Simulation summary

r²SCAN+D3(BJ)-ATM run on Li2ScGaS4 [I-4] finished: static dielectric constant = 7.4
r²SCAN+D3(BJ)-ATM run on elpasolite K2LiAlH6, at 4.5 GPa finished: static dielectric constant = 7.1
r2SCAN run on MgCN2 [R-3m, no. 166], -2% biaxial strain in the (0001) plane finished: static dielectric constant = 7.7
PBEsol run on half-Heusler TaIrSn finished: static dielectric constant = 26.6
r2SCAN run on NaLiHgSiSe4 [I-4] finished: static dielectric constant = 11.5
PBEsol run on 2H β-CuCNS, +1% biaxial strain in the (10-10) plane finished: static dielectric constant = 5.6
PBEsol run on NaHS [P21/m, no. 11] finished: static dielectric constant = 8.1
r2SCAN run on AlGa2P2Sb [Cm], +2% biaxial strain in the (100) plane, other dimensions held (remark: doubtful) finished: static dielectric constant = 12.7
r2SCAN run on TlSbF6 [R-3m, no. 166], +4.5% shear strain between [1-100] and [11-20] finished: static dielectric constant = 9.2
r2SCAN run on Zn3ZrTi2N6 [P31m] finished: static dielectric constant = 126.3
PBEsol run on Li2MgZnH6 [R3, no. 146] finished: static dielectric constant = 14.4
PBEsol run on LiInS2 [P-3m1] finished: static dielectric constant = 18.8